When InSb2Se4Cl (C2/m) is calculated with r2SCAN+rVV10, the V/N is 27.1 Å³/atom.
We ran r²SCAN on Gd3Co4Ge13 (Pm-3n) and found that its V/N is 16.8 Å³/atom.